[rev-vdW-DF2] bond cleavage in Ta(NH)F5* yielding Ta(NH)F4* + F* on ε-TaN(10-11) terminated by N atoms: length of the breaking Ta-F bond in the transition state = 2.95 Å, transition-state imaginary-mode wavenumber with immobile slab atoms, sign dropped = 43 1/cm, q_ads(TS), net Bader charge = -1.79 e, ZPE(TS) − ZPE(reactant state) = -0.02 eV